{"formula": "CoGa2S4", "sg": "I-4", "xc": "r²SCAN", "net moment [μB/atom]": 0.00}
{"formula": "Y3N2", "sg": "R-3m, #166", "xc": "r²SCAN+rVV10", "net moment [μB/atom]": 0.03}
{"formula": "MnBaP2O7", "sg": "P-1, #2", "xc": "r²SCAN+U", "net moment [μB/atom]": 0.00}
{"formula": "Gd4Zr3O12", "sg": "P-1", "xc": "r²SCAN", "net moment [μB/atom]": 0.00}
{"formula": "GaVO2", "sg": "R-3m", "xc": "r²SCAN", "net moment [μB/atom]": 0.00}
{"formula": "oP10-FeB4", "xc": "r²SCAN", "net moment [μB/atom]": 0.04}
{"formula": "VTi2C2", "sg": "C2/m, #12", "xc": "r²SCAN", "net moment [μB/atom]": 0.00}
{"formula": "spinel Mn2ZnO4", "xc": "r²SCAN+U", "net moment [μB/atom]": 0.00}
{"formula": "IrIn2O6", "sg": "P42/mnm, #136", "xc": "r²SCAN", "net moment [μB/atom]": 0.00}
{"formula": "Ti5MgO10", "sg": "P21/m, #11", "xc": "r²SCAN+U", "net moment [μB/atom]": 0.00}
{"formula": "NiFeP2O8", "sg": "R3, #146", "xc": "r²SCAN", "net moment [μB/atom]": 0.50}
{"formula": "MnNaCl5", "sg": "C2/c, #15", "xc": "r²SCAN+U+rVV10", "net moment [μB/atom]": 0.43}
{"formula": "Cu3BaO4", "sg": "Cmmm, #65", "xc": "r²SCAN", "net moment [μB/atom]": 0.00}
{"formula": "SrNi4O8", "sg": "R-3m", "xc": "r²SCAN+U", "net moment [μB/atom]": 0.00}
{"formula": "CuCaO2", "sg": "Cmmm, #65", "xc": "r²SCAN", "net moment [μB/atom]": 0.00}
{"formula": "alpha-TcCl3", "xc": "r²SCAN+rVV10", "net moment [μB/atom]": 0.00}